DFT results

A 2D slab of ordered GeSe0.5Te0.5 was studied in LDA, where its CBM depth below vacuum equals 3.79 eV.
Within LAK, a sheet of Bi3SbSe6 (remark: doubtful) is found to have a CBM depth below vacuum of 4.66 eV.
A 2D slab of ordered WTe1.5S0.5 (biaxial strain ε∥ = +1.5%) was studied in LDA (remark: doubtful), where its CBM depth below vacuum equals 4.18 eV.
Within HSE06, a 2D slab of ordered W0.5Mo0.5O3 (remark: doubtful) is found to have a CBM depth below vacuum of 7.34 eV.
A 2D slab of ordered AlSe0.5S0.5 (using the Ga2SeS cell parameters) was studied in PBEsol (remark: doubtful), where its CBM depth below vacuum equals 4.10 eV.
A 2D slab of CdCl2 was studied in vdW-DF2, where its CBM depth below vacuum equals 4.86 eV.
A 2D slab of ordered W0.5Mo0.5S2 (biaxial strain ε∥ = +3%) was studied in LDA+SOC, where its CBM depth below vacuum equals 4.74 eV.
Within PBEsol, a 2D slab of GaSe is found to have a CBM depth below vacuum of 3.74 eV.
A 2D slab of Sc2Se2Te (biaxial strain ε∥ = +0.75%) was studied in BLYP (remark: doubtful), where its CBM depth below vacuum equals 4.62 eV.
Within LDA, a 2D slab of GeSb2SeTe3 (uniaxial strain of +3.6% in the sheet plane, transverse to the shortest primitive vector) (remark: doubtful) is found to have a CBM depth below vacuum of 5.45 eV.
Within PBE+rVV10L, a sheet of Mo2SSe3 (+0.75% biaxial strain in its plane) (remark: doubtful) is found to have a CBM depth below vacuum of 3.81 eV.
Within PW91, a 2D slab of MoS2 (using the MoSe2 cell parameters) is found to have a CBM depth below vacuum of 5.01 eV.
Within HSEsol, a 2D slab of In2GaAl3S9 (remark: doubtful) is found to have a CBM depth below vacuum of 5.34 eV.
Within LAK, a 2D slab of Hf4S3Te3Se2 is found to have a CBM depth below vacuum of 4.83 eV.
A 2D slab of Ti2N2FBr (biaxial strain ε∥ = +0.5%) was studied in PBEsol (remark: doubtful), where its CBM depth below vacuum equals 6.00 eV.
Within MS2, a sheet of GeSb2Te4 (remark: doubtful) is found to have a CBM depth below vacuum of 4.68 eV.
Within PBE0@PBE, a 2D slab of BO2N (uniaxial strain of -1% in the sheet plane, transverse to the shortest primitive vector) (remark: doubtful) is found to have a CBM depth below vacuum of 5.94 eV.
A sheet of InSbSe3 was studied in RPBE (remark: doubtful), where its CBM depth below vacuum equals 4.65 eV.
Within PBE, a 2D slab of ordered Hf0.5Zr0.5Se2 (biaxial strain ε∥ = +2%) is found to have a CBM depth below vacuum of 5.04 eV.
Within HSE06@PBE, a 2D slab of ordered Mg0.5Cd0.5Cl2 (uniaxial strain of +2% in the sheet plane, transverse to the shortest primitive vector) is found to have a CBM depth below vacuum of 3.15 eV.
A 2D slab of ordered GeS0.5Se0.5 was studied in rev-vdW-DF2, where its CBM depth below vacuum equals 3.44 eV.
A 2D slab of ordered HfS0.25Se1.75 was studied in PBE, where its CBM depth below vacuum equals 4.97 eV.
Within PBEsol, a 2D slab of SnZnSe2 (remark: doubtful) is found to have a CBM depth below vacuum of 4.95 eV.
A 2D slab of AuBr was studied in PBE, where its CBM depth below vacuum equals 3.40 eV.
A 2D slab of WSSe (uniaxially strained by +0.75% along a shortest lattice vector) was studied in r2SCAN (remark: doubtful), where its CBM depth below vacuum equals 3.34 eV.
A 2D slab of GaTe was studied in HSE06@PBE, where its CBM depth below vacuum equals 3.48 eV.
Within PBEsol, a 2D slab of WSTe (remark: doubtful) is found to have a CBM depth below vacuum of 3.09 eV.
A sheet of GeSb2Se2Te2 was studied in PBEsol (remark: doubtful), where its CBM depth below vacuum equals 5.02 eV.
Within PBEsol, a 2D slab of GeBi2Te4 (biaxial strain ε∥ = +2%) (remark: doubtful) is found to have a CBM depth below vacuum of 5.16 eV.
A 2D slab of Mo3S4Te2 (uniaxially strained by -1.6% along a shortest lattice vector) was studied in PBEsol (remark: doubtful), where its CBM depth below vacuum equals 3.44 eV.
Within PBE, a 2D slab of ordered Sn0.5Ge0.5Se (biaxial strain ε∥ = +1.2%) (remark: doubtful) is found to have a CBM depth below vacuum of 3.70 eV.
A 2D slab of P2Se3 (uniaxial strain of +2% in the sheet plane, transverse to the shortest primitive vector) was studied in r2SCAN, where its CBM depth below vacuum equals 3.58 eV.